Simulation summary

With BLYP, we obtain for Ca3Ga (Fm-3m) (at 6 GPa) a volume of 26.0 Å³/atom.